Computed values

A C atom (bonded to 3 H and C; one of 2 alike) of intact adsorbed acetylacetone (enol) on clean Ta(110) (coverage 0.81 per nm²) was studied in r²SCAN on r²SCAN+rVV10 geometries, where its net Bader charge of the carbon atom in the ground state equals -0.01 e, its q_Bader(C) with the core hole (hole charge included) equals -1.13 e and its adsorbate's uptake of Bader electrons in response to core ionisation (overstates the charge transfer) equals 0.58.

the aqueous cleavage of the Si-H bond of SiH2(CH3)-H (a cluster model of hydrogen-rich SiC or SiCO) by HF (3 further explicit waters, etchant at 1 mol/L, direct path with no adduct) was studied in ωB97M-V/SMD//B3LYP-D4 (remark: this method missed its lab check), where its electronic energy change on forming the reactant complex from the isolated reactants equals -12.2 kJ mol⁻¹, its ΔE_elec of the TS relative to the reactant asymptote, Si-F forms, Si-H breaks, 4 H transfers equals 53.0 kJ mol⁻¹ and its ΔE_el(separated reactants → product complex) equals -68.9 kJ mol⁻¹.

polar Pca2₁ ZrO2 with cation-site fractions of 6.25% Ba and 12.5% Ta (stress-free, one quasi-random Zr26Ta4Ba2O64 cell) was studied in HSE06 (remark: not checked against measurements), where its K_VRH equals 120 GPa and its G_H equals 84 GPa.

solid Mn(C10H27Si3)(C9H21Si2) (C10H27Si3 has SMILES C[Si](C)(C)[C-]([Si](C)(C)C)[Si](C)(C)C, C9H21Si2 has SMILES C[Si](C)(C)C=C[CH-][Si](C)(C)C) (molecular crystal, space group P-1, 2 formula units per primitive cell) was studied in rev-vdW-DF2 (remark: this method missed its lab check on differences between like compounds; melting and decomposition are ignored; this method overstates metal-organics' vapor pressures, on average over tenfold; this functional's sublimation energies depend on the pseudopotentials), where its log10 of the vapor pressure in Pa at 25 °C equals -5.8, its log10 of the vapor pressure in Pa at 125 °C equals 0.2, its log10 of the vapor pressure in Pa at 175 °C equals 2.2, its log10 of the vapor pressure in Pa at 225 °C equals 3.7 and its T_subl at p_sat = 1 Torr equals 447 K.

A Ga atom (neighbours O at 1.85, 1.86, 1.86, 2.04 and 2.15 Å; nearest metal Ga at 2.94 Å; 2.53 Å from the defect) at interstitial H (charge +1; as a hydroxyl; nearest metals Ga at 2.5 Å, In at 2.6 Å, In at 2.9 Å, Ga at 3.1 Å and Ga at 3.2 Å) in amorphous In-Ga-O with In:Ga = 1:1 was studied in r2SCAN (remark: such values missed their lab check; a learned potential made the glass), where its C_Q (e²qQ/h) of ⁷¹Ga equals 23.3 MHz and its electric field gradient asymmetry parameter equals 0.74.

The mean spectrum of 8 random O atoms in a-InGaZnO (In:Ga:Zn = 1:3:2) (defect-free, quenched sample 8, 1 eV broadening, energy scale calibrated to ZnO's measured peak) was studied in LAK with a full core hole on r²SCAN geometries (remark: such values missed their lab check; a learned potential made the glass), where its X-ray absorption onset E_onset at the O K edge (0.25 Mb criterion) equals 532.38 eV, its O K-edge XAS centroid (528–548 eV) equals 538.60 eV, its O K-edge NEXAFS peak position (1st of 3) equals 534.9 eV, its energy of the 2nd of 3 maxima in the oxygen K-edge X-ray absorption spectrum equals 537.9 eV and its oxygen K-edge NEXAFS peak position (3rd peak out of 3) equals 545.1 eV.

An O atom (bonded to 1 Si at 1.64 Å and 2 Hf at 2.17 to 2.27 Å; 2.1 Å from the defect's centre; 0.1 Å into the monoclinic HfO2 from the interface) at an O vacancy (charge +2; 0.7 Å into the monoclinic HfO2 from the interface) in a stack of interface model of monoclinic HfO2(001) on a-SiO2 was studied in HSE06 ΔSCF (remark: atoms' shifts narrowly missed their lab check; one small model of the interface), where its O 1s XPS chemical shift from the mean line inside the monoclinic HfO2 layer of the defect-free stack equals 2.03 eV.

The reaction SiH3CH3(g) + H* → SiH2CH3* + H2(g) (exchange with a surface group; the two bonds swap partners) at a surface Ge atom on (2×1) phase of H-covered Ge(001) (2.56 nm² cell) was studied in r²SCAN+rVV10 (remark: not checked against measurements), where its barrier height referenced to the adsorbed state equals 2.28 eV, its E_TS − E(separated reactants) equals 2.03 eV, its energy barrier of the reverse surface reaction, from adsorbed products equals 2.38 eV and its energetic span δE, max(E_j − E_i) with state j after state i, desorption included equals 2.28 eV.

Within ωB97M-V/C-PCM//B3LYP-D4, the aqueous cleavage of the Si-N bond of Si(OH)3-NHSi(OH)3 (a cluster model of silicon nitride) by two HF (3 further explicit waters, etchant at 1 mol/L, its parts already together, associative path) (remark: this method missed its lab check; ωB97M-V's Si-N barriers are far below those from measured etch rates) is found to have a ΔG‡ at 25 °C (maximum rise in G from the reactants or any prior minimum) of 41.9 kJ mol⁻¹ and a base-10 logarithm of the per-bond Eyring rate in s⁻¹ at 25 °C and a pre-associated etchant concentration of 1 mol L⁻¹ of 5.4.

The Cr_i defect in zincblende gallium(III) phosphide (F-43m, cubic) (in the lowest form on its migration path) was studied in r2SCAN (remark: not checked against measurements), where its isotropic elastic dipole in charge state +1 with the Fermi level at the VBM (positive for lattice expansion) equals 6.8 eV.

PH3 adsorbed on the bare W2N(001) surface (tetragonal, β-Mo2N structure) (coverage 0.68 per nm², intact) was studied in RPBE (remark: the surface is metastable, as it has a lower form; at best metastable, as a reacted form is lower in r2SCAN+rVV10), where its closest bonding distance of adsorbate P to surface W equals 2.50 Å.

A Mo atom (in Cl3Mo; bonded to 3 Cl, and to 3 Si of the surface) of reacted MoCl5 (split into Cl3Mo (on Si) and 2 × Cl (on Si)) on Si(100)-p(2×2) (clean, buckled dimers) (coverage 0.85 per nm²) was studied in PBEsol ΔSCF on r²SCAN+rVV10 geometries (remark: its lab check passed, but had no case like this; its calibration, in a metal, may not carry over; other products may be lower; about the mean of a spin-split line; less sure for a transition metal in a compound), where its E_B(Mo 3d5/2) (adsorbate-free surface E_vac = 0, calibrated to one experimental line) equals 233.09 eV.

thermal ALD of NiAl on Al-terminated NiAl(100) from Ni(iPr-dad)2, then Al(N(CH3)2)3, then H2 (doses: 10 Pa for 2 s then 100 Pa for 10 s then 100 Pa for 10 s, with 5 s purges, iPr-dad: 1,4-diisopropyl-1,4-diazabutadiene) was studied in a mean-field microkinetic model on optB88-vdW//rev-vdW-DF2 (worse than guessing on published processes) (remark: this model missed its lab check; the model has no sink for the precursor's carbon, so any that stays limits growth; no growth of NiAl, with solid C favoured; that may be false, as this functional puts deposition too far uphill), where its net Al deposition per ALD cycle at 100 °C equals 0.00 atoms/nm² and its net Ni deposition per ALD cycle at 100 °C equals 0.00 atoms/nm².

An H atom (neighbours Ga at 1.63 Å (which has 4 O), Zn at 1.74 Å (3 O); nearest O at 2.62 and 2.67 Å) at an O vacancy holding one H (charge 0; as H on metal; the missing O was bonded to 2 Ga and 1 Zn; nearest metals Ga at 1.6 Å, Zn at 1.8 Å, Ga at 3.0 Å, Zn at 3.3 Å and Ga at 3.4 Å) in amorphous Ga-Zn-O with Ga:Zn = 2:1 was studied in HSE06 on r²SCAN geometries (remark: a learned potential made the glass; this form is never the stable one in HSE06), where its site-projected s spin magnetisation (PAW sphere) equals 0.000 electrons.

Within PBEsol on rescaled r²SCAN geometries, a free-standing 0.63 nm thick (110) film of PtAl2 (Fm-3m) (3 atomic layers) (remark: this method missed its lab check on elements' work functions) is found to have a workfunction ϕ of 4.59 eV.

an isolated P adatom on Al(100) was studied in r²SCAN+rVV10 (remark: this method missed its lab check on barriers), where its lowest hopping diffusion barrier equals 0.988 eV.

a ligand-transfer intermediate in the gas-phase reaction Ti(CH3)Cl3 + AlH(CH3)2 → TiHCl3 + Al(CH3)3 (singlet, with both the old and the new bonds) was studied in PW6B95-D3(BJ)//ωB97X-D3(BJ) (remark: not checked against measurements), where its H(298 K) − ΣH(free reactants, 298 K) equals -54.2 kJ mol⁻¹.

The P_Si–Ti_Si center in 4H-silicon carbide (4H polytype, charge 0, spin 1/2, on the quasi-cubic site of Si and the quasi-cubic site of Si, about C1 symmetry, nucleus: Si with 4 C at 1.84 to 1.89 Å, 3.09 Å from the atom with the most spin) was studied in PBEsol on HSE06 geometries, where its site spin magnetisation (Voronoi-cell integration) equals 0.018 electrons.

gaseous Cu(nacnac)(PH3) (name: (N,N'-dimethyl-2,4-pentanediiminato)(phosphine)copper) was studied in binary-encounter-Bethe (BEB) theory on G0W0 levels//ωB97X-D3(BJ) (remark: not checked against measurements), where its k_ion (Maxwellian electrons, k_BT = 2 eV) equals 2e-15 m³/s, its k_ion (Maxwellian electrons, k_BT = 3 eV) equals 1e-14 m³/s, its k_ion (Maxwellian electrons, k_BT = 5 eV) equals 5.3e-14 m³/s and its k_ion (Maxwellian electrons, k_BT = 10 eV) equals 2.4e-13 m³/s.

*Si2H6 + *F → *SiH3SiH2 + *HF on tetragonal MoSi2(112), Si-terminated, with 14.5 F/nm² preadsorbed (1.24 nm² cell) was studied in optB88-vdW//rev-vdW-DF2 (remark: the same calculation in rev-vdW-DF2 missed its lab check on clean surfaces' barriers; the surface itself rearranges; the layer rearranges into a lower form than its reference; the layer has a lower arrangement that the search missed; the barrier may be too high, as the path starts above the reactants' lowest state; the layer rearranges into a higher form than its reference, and a lower one may exist; may include a further rebuilding of the surface), where its energy barrier measured from the isolated adsorbed reactants equals 2.93 eV.

A Cl atom (bonded to Si, and to Ti of the surface; one of 2 alike) of intact adsorbed SiCl2 on bare TiN (100) substrate (coverage 0.86 per nm²) was studied in r²SCAN ΔSCF on r²SCAN+rVV10 geometries (remark: its lab check passed, but had no case like this), where its E_B(Cl 2p3/2) (E_F = 0, calibrated to one experimental line) equals 200.01 eV.

The C_N–Zr_Al center in wurtzite aluminum nitride (P63mc, hexagonal) (charge +1, spin 1/2, about C3v symmetry, nucleus: Al with 4 N at 1.89 to 1.90 Å, 2.87 Å from the atom with the most spin) was studied in r²SCAN on HSE06 geometries, where its quadrupole coupling constant C_Q(²⁷Al) equals 1.79 MHz and its site spin magnetisation (Voronoi-cell integration) equals -0.002 electrons.

A Zn atom (bonded to 3 O; to 4 O without the defect; 1.66 Å from the defect) at an O vacancy with one H 2.1 Å away (charge -1; as H on metal; the missing O was bonded to 3 In and 1 Zn; the metals nearest to the vacant site are Zn at 1.7 Å, In at 1.7 Å, In at 2.1 Å, In at 2.6 Å and Zn at 3.6 Å) in a-InGaZnO (In:Ga:Zn = 2:1:2) was studied in r2SCAN (remark: not checked against measurements; a learned potential made the glass; it may ionize in a larger cell; metals trap two of the electrons, and in HSE06 such forms are almost never as stable as charge +1; without the cell's charged background, about 0.2 eV higher per unit of positive charge; with the core hole its sign may differ), where its initial-state ΔBE(Zn 1s) vs. the Zn mean in the defect-free film equals 0.82 eV and its defect-induced initial-state shift in the Zn 1s binding energy of the same atom equals 0.65 eV.

Within HSE06 on r²SCAN+rVV10 geometries, wurtzite-type BeO with magnesium substituted on 25% of the cation sites (stress-free, one quasi-random Be36Mg12O48 cell, lowest unconstrained path found for polarization reversal in 48 formula units) is found to have a theoretical E_gap (at the transition state) of 7.07 eV.